DFT results

* (110) surface of diamond covered with hydrogen except at the reaction site, reaction NH3(g) → NH2* + H* (dissociative adsorption) at two bonded surface atoms (bare C and bare C), 1.07 nm² slab cell: transition-state theory on HSE06-D3(BJ)//r²SCAN+rVV10 (remark: r2SCAN+rVV10 missed its lab check on barriers) log10 of the rate of crossing the barrier in s⁻¹ (from the gas at 1 Torr, per free site, 700 °C) -3.5, log10 of the rate of crossing the barrier in s⁻¹ (from the gas at 1 Torr, per free site, 900 °C) -2.5, log10 of the rate of crossing the barrier in s⁻¹ (from the gas at 1 Torr, per free site, 1100 °C) -1.8
* first intermediate in the aqueous cleavage of the Hf-N bond of Hf(OH)3-NHHf(OH)3 (a cluster model of the oxidised surface of a nitride of Hf) by H3PO4, 3 further explicit waters, etchant at 1 mol/L, a path on which the metal first binds the new group; at this point: with the bond whole and a new group other than water on the metal: ωB97M-V/SMD//B3LYP-D4 Hf-N Wiberg bond order (bond to the leaving group) 0.51, intrinsic atomic orbital charge on the central Hf 1.69 e, intrinsic atomic orbital charge on the leaving N -0.96 e
* non-crystalline In–Ga–Zn oxide with [In]:[Ga]:[Zn] = 3:2:1, O atom (bonded to 2 In, 1 Ga and 1 Zn at 1.91 to 2.32 Å), undefected host, quenched structure no. 6: r²SCAN (remark: such values missed their lab check; a learned potential made the glass; the sign means little, as η is near 1) quadrupole coupling C_Q of ¹⁷O 2.51 MHz, field-gradient asymmetry η 0.97
* clean In0.5Ga0.5As(110), surface Ga atom (bonded to 3 As, and to N of the adsorbate; 0.6 Å below the adsorbate-free surface's top heavy atom) beside intact adsorbed aniline, θ = 0.69 nm⁻²: PBEsol ΔSCF on r²SCAN+rVV10 geometries (remark: its lab check passed, but had no case like this; the alloy is an ordered stand-in) core-level Ga 2p3/2 binding-energy shift (relative to the substrate's own line) 0.07 eV
* bare Al(111) surface, ordered monolayer of the thiol C6HF5S (R-SH → RS* + ½ H2, R = pentafluorophenyl), packing density 4.15 molecules/nm², 2 per supercell: rev-vdW-DF2 (remark: not checked against measurements; a thicker slab binds a little more weakly) reaction energy per molecule (from the uncoated surface and the gas, negative if favourable) -1.32 eV, reaction energy per area (from the uncoated surface and the gas, negative if favourable) -5.5 eV/nm²
* H-covered Si0.25Ge0.75(001)-2×1, strained to the lattice of Si (−3.0%), reaction H* + H* → H2(g) (recombinative desorption) at neighbouring atoms of two dimers in one row (Si-H and Si-H), periodic cell with a 2.36 nm² cross section: HSE06-D3(BJ)//r²SCAN+rVV10 (remark: its k-points omit Γ, so the gap may be too wide; one random arrangement of the alloy) computed gap of the thin slab with its surface states (before the step) 2.19 eV, highest occupied level of the slab (before the step, relative to vacuum) -5.13 eV, lowest unoccupied level of the slab (before the step, relative to vacuum) -2.95 eV, computed gap of the thin slab with its surface states (at the transition state) 1.41 eV, computed gap of the thin slab with its surface states (after the step, with any gaseous product gone) 1.40 eV, highest occupied level of the slab (after the step, with any gaseous product gone, relative to vacuum) -5.12 eV
* 4H-SiC (space group P63mc), As on Si's site next to Mg on Si's site, in its lowest form at each charge: DD-r²SCAN (remark: not checked against measurements) transition level above valence band (0/-1) 1.02 eV, pressure coefficient of the transition level's height above the valence band (0/-1) 1 meV/GPa, pressure coefficient of the transition level's depth below the conduction band (0/-1) 2 meV/GPa
* non-crystalline Ga-Zn oxide of metal composition Ga:Zn = 5:1, O atom (bonded to 1 Ga and 2 Zn; 3.49 Å from the defect) at an O vacancy holding one H (charge +1; as H on metal; the missing O was bonded to 3 Ga; nearest metals Ga at 1.9 Å, Ga at 2.0 Å, Ga at 2.3 Å, Ga at 3.4 Å and Ga at 3.4 Å): r²SCAN (remark: such values missed their lab check; a learned potential made the glass) quadrupole coupling C_Q of ¹⁷O 5.23 MHz, field-gradient asymmetry η 0.41
* zincblende AsGa (space group F-43m), substitutional N on the As site neighboring Ga on the As site (N_As–Ga_As), charge 0, spin 1, about Cs symmetry, nucleus: As with 4 Ga at 2.45 to 2.47 Å, 4.02 Å from the atom with the most spin, mean of 2 alike, the lower in isotropic coupling's size of 2 such: r²SCAN on HSE06 geometries (remark: the ground state is unsure; the isotropic part lacks core polarization; in a test radical the isotropic part was over 25% off the all-electron value) isotropic ⁷⁵As hyperfine coupling a 24.4 MHz, axial ⁷⁵As hyperfine coupling b (A∥ = a + 2b) 7.88 MHz
* hydroxylated monoclinic HfO2(-111) surface (2.3 terminal OH/nm², 2.3 bridging OH/nm²), surface Hf atom (bonded to 6 O, and to F of the adsorbate; 1.6 Å below the adsorbate-free surface's top heavy atom) beside intact adsorbed CF2, θ = 0.76 nm⁻²: r²SCAN ΔSCF on r²SCAN+rVV10 geometries (remark: its lab check passed, but had no case like this; its calibration, in a metal, may not carry over; at best metastable, as a reacted form is lower; a bond of the surface opens; less sure for a transition metal in a compound) core-level Hf 4f7/2 binding energy (from the vacuum level of the adsorbate-free surface, calibrated to one measured line) 21.69 eV
* non-crystalline In-Zn oxide of metal composition In:Zn = 5:1, O atom (bonded to 4 In; 3.20 Å from the defect) at interstitial H (charge -1; as H on metal; nearest metals In at 1.8 Å, In at 1.9 Å, Zn at 2.2 Å, Zn at 3.5 Å and In at 3.5 Å): r²SCAN (remark: such values missed their lab check; a learned potential made the glass; usually not the lowest form at this charge) quadrupole coupling C_Q of ¹⁷O 1.41 MHz, field-gradient asymmetry η 0.89
* an extra Tl atom in porous organosilicate glass (SiCOH) with two methyl groups to three Si, charge +1, Fermi level at mid-gap, mean over cells' lowest sites: r²SCAN (remark: not checked against measurements; the glass is a bond-switching model) solution energy (against bulk Tl) 0.49 eV, solution energy (against a free Tl atom) -1.59 eV
* Cr interstitial in hydrogenated amorphous silicon nitride (a-SiN:H, 20 at.% H), Fermi energy at midgap: r²SCAN+rVV10 on r²SCAN geometries (remark: not checked against measurements; the glass is a bond-switching model; no lower charge was tried; the guest binds to a flaw of the glass in some cells) most stable charge state 0.00 e
* non-crystalline In–Ga–Zn oxide with [In]:[Ga]:[Zn] = 1:1:4, Zn atom (bonded to 4 O; 3.35 Å from the defect) at interstitial H (charge -1; as a hydroxyl; nearest metals Zn at 2.3 Å, Zn at 2.7 Å, Zn at 2.7 Å, Ga at 2.8 Å and In at 2.8 Å): HSE06 on r²SCAN geometries (remark: such values missed their lab check; a learned potential made the glass; metals trap two of the electrons, and in HSE06 such forms are almost never as stable as charge +1; includes a lasting rearrangement of the glass) quadrupole coupling C_Q of ⁶⁷Zn 26.0 MHz
* H loss from cyclo[CCH(O)CH2CH2CHCHCH2CH2]* to the surface, giving cyclo[CCH(O)CH2CH2CCHCH2CH2]* + H*, on Ir(100): rev-vdW-DF2 (remark: not checked against measurements) reaction energy (each species adsorbed separately) -0.58 eV
* non-crystalline In–Ga–Zn oxide with [In]:[Ga]:[Zn] = 1:2:1, O atom (bonded to 2 Ga and 1 Zn; 3.41 Å from the defect) at an O vacancy with one H 3.9 Å away (charge -1; as H on metal; the missing O was bonded to 1 In and 2 Ga; the metals nearest to the vacant site are In at 1.4 Å, Ga at 1.7 Å, Zn at 2.2 Å, Ga at 2.8 Å and Zn at 3.6 Å): LAK on r²SCAN geometries (remark: such values missed their lab check; a learned potential made the glass; metals trap two of the electrons, and in HSE06 such forms are almost never as stable as charge +1) quadrupole coupling C_Q of ¹⁷O 4.55 MHz